Simulation summary

At the vdW-DF-C09 level, LaCoBN (P4/nmm) shows a density of states N(E) averaged over approximately EF ± 0.4 eV of 0.364 states/eV per atom.

According to LDA, Mg₂BiO₄ (I4₁/amd) has a density of states N(E) averaged over approximately EF ± 0.4 eV of 0.276 states/eV per atom.

At the AM05 level, TaNb₃Mo₄ (Pmmm) shows a density of states N(E) averaged over approximately EF ± 0.4 eV of 0.720 states/eV per atom.

At the r2SCAN level, a neutral Ga-on-Mg antisite (next to 2 Ga and 10 Mg) in Mg14GaSn (P-6m2) (32-atom cell) shows a density of states N(E) averaged over approximately EF ± 0.4 eV of 0.391 states/eV per atom.

At the r2SCAN level, a neutral missing hafnium atom (12-fold site) in Hf₂Zr₂O (P4/mmm) (40 atoms/cell) shows a density of states N(E) averaged over approximately EF ± 0.4 eV of 0.753 states/eV per atom.

At the PBEsol level, a neutral missing silicon atom in Mo₂SiGe₃ (Cm) (36 atoms/cell) shows a density of states N(E) averaged over approximately EF ± 0.4 eV of 0.377 states/eV per atom.

At the PBEsol level, cadmium incorporated on the cobalt sublattice in PtCoO₂ delafossite (substitution level 1/7) (remark: doubtful) shows a density of states N(E) averaged over approximately EF ± 0.4 eV of 0.589 states/eV per atom.

At the PBEsol level, neutral antisite platinum on the gold sublattice in PtAu₂ (I4/mmm) (27 atoms/cell) shows a density of states N(E) averaged over approximately EF ± 0.4 eV of 0.552 states/eV per atom.

At the PBEsol level, LaAg₂O₄ (I4₁/a) shows a density of states N(E) averaged over approximately EF ± 0.4 eV of 0.480 states/eV per atom.

At the LDA level, carbon incorporated on the sulfur sublattice in V₅S₄ (I4/m) (substitution level 1/12) shows a density of states N(E) averaged over approximately EF ± 0.4 eV of 0.654 states/eV per atom.

At the PBEsol level, La₂Pt₂Ge₃ (P2₁/m) shows a density of states N(E) averaged over approximately EF ± 0.4 eV of 0.406 states/eV per atom.

According to HSE06, InAl₂NAs₂ (P1) has a density of states N(E) averaged over approximately EF ± 0.4 eV of 0.038 states/eV per atom.

At the PBEsol level, ScFeCo2C (P4/mmm) shows a density of states N(E) averaged over approximately EF ± 0.4 eV of 0.671 states/eV per atom, a spin polarization near the Fermi level of -24.66 % and a largest local spin magnetic moment μ_spin of 0.472 μ_B.

At the PBEsol level, Li substituting for Cu (site 1 of 3) in Mg2HfCu9 (R-3m) (1 in 36) shows a density of states N(E) averaged over approximately EF ± 0.4 eV of 0.495 states/eV per atom.

According to HSE06, aluminum incorporated on the indium sublattice in La₄RhIn (C2/c) (substitution level 1/4) has a density of states N(E) averaged over approximately EF ± 0.4 eV of 0.792 states/eV per atom.

According to optB86b-vdW, Cr₇Se₈ (C2/m) has a density of states N(E) averaged over approximately EF ± 0.4 eV of 0.619 states/eV per atom, a spin polarization near the Fermi level of 6.83 % and a largest local spin magnetic moment μ_spin of 3.164 μ_B.

At the MS0 level, a neutral magnesium self-interstitial in Mg₄As₃ (I4̄3d) (56 atoms/cell) shows a density of states N(E) averaged over approximately EF ± 0.4 eV of 0.274 states/eV per atom.

According to PBEsol, nickel incorporated on the palladium sublattice in MgPtPd₂ (P4/mmm) (substitution level 1/16) has a density of states N(E) averaged over approximately EF ± 0.4 eV of 0.847 states/eV per atom, a spin polarization near the Fermi level of -4.39 %, a net μ_spin per cell of 1.491 μ_B and a largest local spin magnetic moment μ_spin of 0.534 μ_B.

According to r2SCAN, O substituting for N (site 3 of 4) in Ta3W3C2N4 (P3m1) (1 in 16) has a density of states N(E) averaged over approximately EF ± 0.4 eV of 0.229 states/eV per atom.

According to LDA, As substituting for S (site 4 of 4) in Ta2WMoS8 (Imm2) (1 in 16) has a density of states N(E) averaged over approximately EF ± 0.4 eV of 0.499 states/eV per atom.

According to HSE06, a neutral missing niobium atom in NbW₃ (P4₂/mmc) (32 atoms/cell) has a density of states N(E) averaged over approximately EF ± 0.4 eV of 0.503 states/eV per atom.

At the rMS-RPBEl level, Ti3VC3 (Cmcm) (remark: doubtful: the average over energy may be far from the value at the Fermi level itself, and can even change the other way) shows a density of states N(E) averaged over approximately EF ± 0.4 eV of 0.431 states/eV per atom.

According to HSE06, antimony incorporated on the phosphorus sublattice in WPO₅ (C2/c) (substitution level 1/4) (remark: doubtful: the average over energy may be far from the value at the Fermi level itself, and can even change the other way) has a density of states N(E) averaged over approximately EF ± 0.4 eV of 0.069 states/eV per atom.

According to PBEsol, gallium incorporated on the aluminum sublattice in Rh₃CuAl₂ (P4/mmm) (substitution level 1/8) has a density of states N(E) averaged over approximately EF ± 0.4 eV of 0.606 states/eV per atom.